{"formula": "Pd", "case": "(001)-oriented film, about 10 Å thick, with Au for the outermost Pd", "xc": "PBE", "density of states within about 0.2 eV of the Fermi level [states/eV per atom]": 1.281}
{"formula": "ordered PbSe0.2Te0.8", "sg": "#12", "case": "(100) surface, 6.6 Å film", "xc": "PBE", "ionization potential [eV]": 4.56}
{"formula": "trirutile MgTa2O6", "case": "(001) surface, 9.2 Å film", "xc": "PBE", "remark": "doubtful: it includes the strain energy of another functional's geometry", "surface energy [J/m²]": 1.89}
{"formula": "KCaCO3F", "sg": "#187", "case": "(11-20) surface, 7.7 Å film", "xc": "MACE-MPA-0 (machine-learned potential)", "surface energy [J/m²]": 0.49}
{"formula": "MgZnV2F10", "sg": "#5", "xc": "r²SCAN", "formation energy [eV per atom]": -3.23}
{"formula": "BaMn2As2", "sg": "#139", "case": "(101) surface, 11.2 Å film", "xc": "PBE", "remark": "not the ground state", "density of states within about 0.2 eV of the Fermi level [states/eV per atom]": 0.628, "spin polarisation near the Fermi level [%]": -12.37, "largest spin moment on one atom [μB]": 2.957}
{"formula": "MgGeN2", "sg": "#156", "case": "(11-20) surface, 8.0 Å film", "xc": "PBEsol", "ionization potential [eV]": 4.95}
{"formula": "YScGaN3", "sg": "P3m1", "case": "Ge substituting for Ga (site 1 of 2), 16.7% Ge", "xc": "PBEsol", "computed widest gap near the Fermi level [eV]": 0.553, "computed gap between filled and empty levels [eV]": 0.000}